Computed values

Task: estimate the r2SCAN+rVV10 result for ZnMgSe₂ in P4̄m2 (at 300 K).
Answer: a-axis lattice thermal conductivity 16 W/(m·K), phonon thermal conductivity along b 16 W/(m·K) and lattice thermal conductivity κl in the c direction 14 W/(m·K)

Q: What does r2SCAN + spin-orbit coupling give for electrons in Rb2SrCr2O8 in R-3m?
A: The S at carrier concentration 1e+18 cm⁻³ and T = 600 K is -795 μV K⁻¹, the S at carrier concentration 1e+19 cm⁻³ and T = 600 K is -596 μV K⁻¹, the S at carrier concentration 1e+20 cm⁻³ and T = 600 K is -398 μV K⁻¹ and the S at carrier concentration 1e+21 cm⁻³ and T = 600 K is -200 μV K⁻¹.

Task: estimate the r2SCAN + spin-orbit coupling result for mobile holes (h⁺) in AuO in C2/c (remark: The undoped crystal's own electrons and holes change the coefficient by 10 μV/K or more up to 10²⁰ per cm³ at 300 K, up to 10²¹ at 600 K and up to 10²¹ at 900 K, and the second set's often at heavier doping and lower temperature too. Those values, of which some even have their sign reversed, hang on the overlap, and on giving electrons and holes the same relaxation time. r2SCAN can close a real gap. HSE06 gives these bands a gap of 0.08 eV).
Answer: S at carrier concentration 1e+18 cm⁻³ and T = 600 K -4 μV K⁻¹, S at carrier concentration 1e+19 cm⁻³ and T = 600 K -4 μV K⁻¹, S at carrier concentration 1e+20 cm⁻³ and T = 600 K 1 μV K⁻¹ and S at carrier concentration 1e+21 cm⁻³ and T = 600 K 42 μV K⁻¹

Q: What does r2SCAN give for double perovskite SnMgLa₂O₆?
A: The average LO phonon energy is 62 meV.

Task: estimate the r2SCAN + spin-orbit coupling result for mobile holes (h⁺) in ZrSe₂S in P2₁/m (remark: The undoped crystal's own electrons and holes change the coefficient by 10 μV/K or more up to 10¹⁸ per cm³ at 600 K and up to 10¹⁹ at 900 K, and the second set's often at heavier doping and lower temperature too. Those values, of which some even have their sign reversed, hang on the gap, and on giving electrons and holes the same relaxation time. r2SCAN usually makes a gap too narrow. HSE06 gives these bands a gap of 1.25 eV).
Answer: S at carrier concentration 1e+18 cm⁻³ and T = 300 K 659 μV K⁻¹, S at carrier concentration 1e+19 cm⁻³ and T = 300 K 461 μV K⁻¹, S at carrier concentration 1e+20 cm⁻³ and T = 300 K 264 μV K⁻¹ and S at carrier concentration 1e+21 cm⁻³ and T = 300 K 94 μV K⁻¹

Q: What does r2SCAN+U give for PdCrO2 in R-3m?
A: The Pd phonon band center is 156 cm⁻¹, the Cr phonon band center is 325 cm⁻¹ and the O phonon band center is 527 cm⁻¹.

Task: estimate the r2SCAN + spin-orbit coupling result for electron carriers in InMg₂AgSe₄ in Cm (remark: The undoped crystal's own electrons and holes change the coefficient by 10 μV/K or more up to 10¹⁸ per cm³ at 900 K, and the second set's often at heavier doping and lower temperature too. Those values hang on the gap, and on giving electrons and holes the same relaxation time. r2SCAN usually makes a gap too narrow. HSE06 gives these bands a gap of 1.15 eV).
Answer: S at carrier concentration 1e+18 cm⁻³ and T = 900 K -280 μV K⁻¹, S at carrier concentration 1e+19 cm⁻³ and T = 900 K -220 μV K⁻¹ and S at carrier concentration 1e+20 cm⁻³ and T = 900 K -87 μV K⁻¹

Q: What does r2SCAN give for ZnMg₂F₆ in Pnnm?
A: The εs is 5.